DFT results

According to r²SCAN, Hf<sub>2</sub>ZrTi<sub>3</sub>Ge<sub>2</sub>Si in Amm2, orthorhombic has an E<sub>form</sub> of -0.81 eV atom⁻¹.
According to GGA-PBEsol, HfZrSn<sub>2</sub>S<sub>8</sub> (hafnium zirconium tin sulfide) in C2/m, monoclinic ((001)-plane biaxial strain: -2.4%) has an E<sub>strained</sub> − E<sub>unstrained</sub> of 8.827 meV per atom and an average in-plane normal stress (+ tensile, − compressive) of -2.566 GPa.
According to GGA-PBEsol, La3FeAl2O9 in Cmmm (-1.6% uniaxial strain along [010]) has a net spin moment of 0.08 μ_B/atom.
At the r2SCAN+rVV10 level, TaCo<sub>4</sub>Ge<sub>5</sub> (tantalum cobalt germanide) in P4/mmm, tetragonal shows a net spin moment of 0.35 μ_B/atom.
At the SevenNet-0 (machine-learned potential) level, intermetallic Pd<sub>2</sub>Rh<sub>2</sub>Cu in Cmcm, orthorhombic shows a G<sub>H</sub> of 49.61 GPa, a VRH Young's modulus of 136.9 GPa, a ν (Hill average) of 0.380, a v<sub>L</sub> (polycrystal) of 4.785 km s⁻¹, an aggregate shear-wave velocity V<sub>S</sub> of 2.106 km s⁻¹ and a θ<sub>D</sub> from elastic constants of 291.5 K.
According to DD-RSH-CAM, C<sub>22</sub>H<sub>12</sub>S<sub>4</sub> in P-1, triclinic has a calculated smallest direct gap of 3.175 eV.
According to TPSSh, Ge2SnS2Te in P-3m1 (remark: doubtful: the gap is so narrow that the bands may be crossed or inverted) has a calculated smallest direct gap of 0.127 eV.
At the HSE level, CaLaSeS in P4mm shows a calculated E<sub>gap</sub> of 0.00 eV.
According to N12, intermetallic MnCo<sub>4</sub>Ga<sub>3</sub> in Pmmm, orthorhombic (+2.4% (100) biaxial strain, out-of-plane dimension fixed) has a DOS within ~0.2 eV of E<sub>F</sub> of 0.559 states/eV per atom, a spin polarisation near the Fermi level of 36.43 % and a maximum spin magnetic moment on a single atom of 3.021 Bohr magnetons.
At the AM05+SOC level, intermetallic Mn<sub>2</sub>Al in P-62m, hexagonal shows a DOS within ~0.2 eV of E<sub>F</sub> of 1.406 states/eV per atom, a maximum spin magnetic moment on a single atom of 1.402 Bohr magnetons and a max. abs. orbital moment on a single atom of 0.011 Bohr magnetons.
According to PET-OMat-S (machine-learned potential), intermetallic FeMnPtAu<sub>5</sub> in Pmm2, orthorhombic has a G<sub>H</sub> of 24.82 GPa, a VRH Young's modulus of 70.13 GPa, a ν (Hill average) of 0.413, a v<sub>L</sub> (polycrystal) of 3.222 km s⁻¹, an aggregate shear-wave velocity V<sub>S</sub> of 1.241 km s⁻¹ and a θ<sub>D</sub> from elastic constants of 164.2 K.
According to GGA-PBEsol, RuNiAl2 in P4/mmm has a DOS within ~0.2 eV of E<sub>F</sub> of 0.255 states/eV per atom and an average v<sub>F</sub> of 5.862 10⁵ m/s.
According to GGA-PBEsol, NaSeO<sub>4</sub> in P-1, triclinic has a θ<sub>D</sub> from elastic constants of 284.7 K.
According to GW (G₀W₀@HSE06), InGaB<sub>2</sub>As<sub>4</sub> in P1, triclinic ((001)-plane biaxial strain: +1.5%) has a calculated E<sub>gap</sub> of 0.66 eV.
According to HSE, bismuth monotelluride in Fm-3m, cubic (+1.5% (001) biaxial strain, out-of-plane dimension fixed) has a calculated E<sub>gap</sub> of 0.00 eV.
According to DFT-LDA, NbReSe<sub>4</sub> (niobium rhenium selenide) in Pm, monoclinic (remark: doubtful: it includes the strain energy of another functional's geometry) has an E<sub>form</sub> of -0.72 eV atom⁻¹.
At the r2SCAN+D3(BJ) level, HfZrV<sub>2</sub>Se<sub>8</sub> (hafnium zirconium vanadium selenide) in P2/m, monoclinic (external pressure of 1 GPa) shows a lattice parameter a of 6.166 angstrom, a b-axis length of 3.646 angstrom, a c-axis lattice parameter of 11.83 angstrom, a volumetric mass density of 6.266 g cm⁻³ and a mean distance to the closest neighbouring atom of 2.567 angstrom.
At the r2SCAN+D3(BJ) level, C<sub>4</sub>H<sub>12</sub>Br<sub>4</sub>CuN<sub>2</sub> in C2/c, monoclinic (external pressure of 6 GPa) shows a volume of 9.8 A^3/atom.
At the DFT-LDA level, potassium niobate in Pm-3m, cubic (under uniaxial strain of +0.5% in the [001] direction) shows a calculated E<sub>gap</sub> of 1.53 eV.
At the TM level, intermetallic MnFe<sub>2</sub>Sn<sub>3</sub> in Cmmm, orthorhombic (remark: doubtful: it includes the strain energy of another functional's geometry) shows an E<sub>form</sub> of -0.02 eV atom⁻¹.
According to revTPSS, Ag<sub>2</sub>PdO<sub>2</sub> (silver palladium oxide) in Immm, orthorhombic has a DOS within ~0.2 eV of E<sub>F</sub> of 0.158 states/eV per atom.
According to PET-OMat-S (machine-learned potential), intermetallic CaCrRh<sub>2</sub> in P4/mmm, tetragonal has a lowest optical phonon frequency at Γ (imaginary shown as negative) of 114.2 cm⁻¹.
According to HSE06+D3, Ga<sub>4</sub>Te<sub>2</sub>SeS in Pm, monoclinic (under uniaxial strain of +1% in the [010] direction) has a calculated smallest direct gap of 1.085 eV, an E<sub>strained</sub> − E<sub>unstrained</sub> of 0.637 meV per atom and a uniaxial stress σ (positive in tension) of 0.768 GPa.
According to PET-OMat-S (machine-learned potential), intermetallic Pd<sub>2</sub>PtCo<sub>5</sub> in Cmmm, orthorhombic (remark: without LO-TO splitting) has a highest optical phonon frequency at Γ of 239 cm⁻¹.